First-principles data

formula & symmetry & case & theory & remark & result \\
\hline
Hf2Pt2GaBi & I-42d & (110) surface, 8.9 Å film & WC & doubtful: it includes the strain energy of another functional's geometry & surface energy 1.8 J m-2 \\
Pt$_{3}$Ag$_{2}$ & - & (0001)-oriented slab, thickness of about 12 Å, with substitution of the outermost Pt by Ni & HSE06 & - & calculated E$_{g}$ 0.0 eV \\
PbPdO$_{2}$ (lead palladium oxide) & Imma & Cr on the Pd site (Cr$_{Pd}$), 1 in every 8 substituted & r²SCAN+rVV10 & - & average DOS within approximately ±0.4 eV of the Fermi level 0.085 states/eV per atom; spin polarization around the Fermi energy 15.31 %; total spin magnetic moment of the cell 3.969 μB; maximum site-projected spin moment 3.012 μB \\
TaAs (tantalum monoarsenide) & I4$_{1}$md & vanadium on the Ta site, 1 in every 18 substituted & r2SCAN & - & substitution energy E$_{sub}$ 0.4 eV \\
Ca$_{6}$HfSe$_{8}$ & Fm-3m & - & PBEsol & - & highest zone-center phonon frequency of the computed cell 262.3 cm⁻¹; polycrystalline Poisson's ratio ν (Hill average) 0.231; longitudinal sound speed in the polycrystalline material 4.413 km/s; shear sound speed (polycrystalline) 2.611 km/s; Debye temperature derived from elastic moduli 289.3 K \\
ordered Cd$_{0.25}$Zn$_{0.75}$Te(11-20) surface & R3m & 8.7 Å thick layer & r2SCAN & - & surface energy 0.3 J m-2 \\
BaAlP$_{2}$O$_{8}$ & P-3m1 & neutral missing O atom (v$_{O}$) (4-fold site), 36-atom supercell & HSE06 & - & average DOS within approximately ±0.4 eV of the Fermi level 0.322 states/eV per atom \\
Co$_{3}$Ga$_{2}$Al$_{2}$ & R-3m & - & SevenNet-0 (machine-learned potential) & without LO-TO splitting & ω$_{max}$(Γ) 313 cm⁻¹ \\
Pt2Ag & - & (11-20) film, about 12 Å thick ({110} on the underlying cubic axes) & rev-vdW-DF2 & - & average DOS within approximately ±0.2 eV of the Fermi level 1.148 states/eV per atom \\
Zn$_{3}$Se$_{2}$Te & P3m1 & neutral Te antisite on the Se site (Te$_{Se}$) (site 1 of 2), supercell size: 24 atoms, reference: pure elements & TM & doubtful: it includes the strain energy of another functional's geometry & formation enthalpy 0.5 eV \\
CsAlSe2 & C2/c & (001) surface, 11.1 Å film & HSE06 & - & surface energy 0.4 J m-2 \\
Hf$_{4}$ZnAlN$_{2}$ & P-6m2 & neutral missing Al atom (v$_{Al}$), supercell size: 32 atoms, reference: pure elements & HSE06 & doubtful: it includes the strain energy of another functional's geometry & formation enthalpy 3.5 eV \\
In4AlAsSb4 & P1 & - & HSE06 & - & calculated width of the largest electronic gap close to E$_{F}$ 0.462 eV; calculated energy of the lowest unoccupied state relative to the highest occupied state 0.462 eV \\
AgAl(001) surface & Pmmn & 4.7 Å thick layer & TM & - & E$_{vac}$ − E$_{F}$ 4.2 eV \\
Ni$_{3}$CuAl$_{4}$ & Im-3m & neutral Cu antisite on the Al site (Cu$_{Al}$), 32-atom supercell & SG4 & - & average DOS within approximately ±0.4 eV of the Fermi level 0.374 states/eV per atom \\
TiSe$_{2}$ (titanium(IV) selenide) & R-3m & - & optB88-vdW & - & average DOS within approximately ±0.2 eV of the Fermi level 0.282 states/eV per atom; ⟨v$_{F}$⟩ 3.153 10⁵ m/s \\
MnAuSe$_{4}$ & P2/m & Br on the Se site (Br$_{Se}$) (next to 2 Au and 1 Mn), doped with 12.5% bromine & HSE06 & - & total spin magnetic moment of the cell 5.351 μB; maximum site-projected spin moment 3.670 μB \\
SrI$_{2}$ (strontium diiodide) & Pbca & - & r2SCAN & - & calculated min. direct gap 4.571 eV \\
La2AsSb & P63/mmc & - & PBEsol & - & lowest ω$_{opt}$(Γ) (< 0 if imaginary) 47.99 cm⁻¹ \\
CsGaSe2 & C2/c & neutral Se vacancy, 32-atom cell, from the pure elements & HSE06 & doubtful: it includes the strain energy of another functional's geometry & formation enthalpy 2.4 eV \\
C11b molybdenum digermanide & - & - & LDA & - & average DOS within approximately ±0.4 eV of the Fermi level 0.267 states/eV per atom \\
Sc$_{4}$BiAsSe$_{2}$ & P2/m & - & LDA & - & average DOS within approximately ±0.4 eV of the Fermi level 0.474 states/eV per atom \\
BeHg$_{2}$PbS$_{4}$ & P-42m & - & r2SCAN & - & formation enthalpy -0.4 eV per atom \\
Zr7TaCo2Ni2 & Cmm2 & - & r2SCAN & - & average distance from Zr to its 15 nearest neighbors 3.131 Å \\